Computed values

O6Sb2W [P-1], (001) surface plane, against: water; DFT-r2SCAN; ionization energy (IE) calculated with a semilocal XC functional 7.20 eV; electron affinity χ from a semilocal functional 5.30 eV
Cs2NiO2 [I4/mmm], (001) surface plane, against: water; DFT-r2SCAN; ionization energy (IE) calculated with a semilocal XC functional 3.21 eV; electron affinity χ from a semilocal functional 1.04 eV
CaN2Sn [Pna21], (100) surface plane, against: water; DFT-r2SCAN; ionization energy (IE) calculated with a semilocal XC functional 4.52 eV; electron affinity χ from a semilocal functional 2.72 eV
K2PdAs2 [Cmcm], (100) surface, atoms: as cut; DFT-r2SCAN; ionization energy (IE) calculated with a semilocal XC functional 3.79 eV; electron affinity χ from a semilocal functional 2.82 eV